Calculated properties

* rhombohedral LaYAl2S6 (space group R32, #155): PBEsol volume per atom 19 Å3/atom
* trigonal SbTaC2 (space group P3m1, #156): PBE+D3(BJ) volume per atom 17 Å3/atom